DFT results

amorphous InGaZnO4, Ga atom (bonded to 4 O; 3.31 Å from the defect) at an O vacancy (charge +2; the missing O was bonded to 1 In, 1 Ga and 1 Zn; nearest metals Ga at 2.3 Å, In at 2.5 Å, Zn at 2.7 Å, Ga at 2.7 Å and Ga at 3.2 Å) by HSE06 on r2SCAN geometries (remark: such values missed their lab check; a learned potential made the glass) -> quadrupole interaction constant C_Q of the ⁷¹Ga nucleus 26.3 MHz